gaseous Sn(vinyl)3⁻, singlet, anion of: trivinyltin by ωB97X-D3(BJ) -> stockholder (Hirshfeld) charge on Sn 0.03 e, Hirshfeld charge on each vinyl ligand -0.35 e
gaseous Sn(SiMe3)Cl3⁻, doublet, anion of: trichloro(trimethylsilyl)tin by ωB97X-D3(BJ) -> stockholder (Hirshfeld) charge on Sn 0.25 e, Hirshfeld charge on the trimethylsilyl ligand -0.12 e, Hirshfeld charge per Cl atom -0.38 e, unpaired spin population on tin from Hirshfeld analysis 0.50, Hirshfeld spin population on the trimethylsilyl ligand 0.10, Hirshfeld spin population per Cl atom 0.13
gaseous SnH3(OMe), name: trihydrido(methoxo)tin by ωB97X-D3(BJ) -> stockholder (Hirshfeld) charge on Sn 0.50 e, least positive Hirshfeld partial charge on a single terminal hydrogen at the tin center -0.08 e, Hirshfeld charge of the most positive terminal H attached to the central Sn -0.07 e, total Hirshfeld charge of the OCH₃ ligand -0.26 e
gaseous SnMe3(NC4H8)⁺, doublet, cation of: trimethyl(pyrrolidino)tin by ωB97X-D3(BJ) -> stockholder (Hirshfeld) charge on Sn 0.63 e, net charge on each methyl ligand from Hirshfeld population analysis -0.03 e, Hirshfeld charge on the pyrrolidino ligand 0.47 e, unpaired spin population on tin from Hirshfeld analysis 0.02, Hirshfeld spin on each CH₃ ligand 0.01, Hirshfeld spin population on the pyrrolidino ligand 0.97
gaseous Sn(OAc)⁺, singlet, cation of: (acetato)tin by ωB97X-D3(BJ) -> stockholder (Hirshfeld) charge on Sn 1.01 e, Hirshfeld charge on the acetato ligand -0.01 e
gaseous SnCl2Br, name: bromodichlorotin by ωB97X-D3(BJ) -> stockholder (Hirshfeld) charge on Sn 0.48 e, Hirshfeld charge per Cl atom -0.17 e, stockholder (Hirshfeld) charge on Br -0.13 e, unpaired spin population on tin from Hirshfeld analysis 0.56, Hirshfeld spin population per Cl atom 0.13, unpaired spin population on bromine from Hirshfeld analysis 0.17
gaseous SnMeCl2⁺, singlet, cation of: dichloro(methyl)tin by ωB97X-D3(BJ) -> stockholder (Hirshfeld) charge on Sn 0.86 e, q_Hirshfeld(CH₃) 0.17 e, Hirshfeld charge per Cl atom -0.01 e
gaseous SnHI⁻, doublet, anion of: hydridoiodotin by ωB97X-D3(BJ) -> stockholder (Hirshfeld) charge on Sn -0.35 e, stockholder (Hirshfeld) charge on H -0.19 e, stockholder (Hirshfeld) charge on I -0.46 e, unpaired spin population on tin from Hirshfeld analysis 0.90, unpaired spin population on hydrogen from Hirshfeld analysis 0.03, unpaired spin population on iodine from Hirshfeld analysis 0.07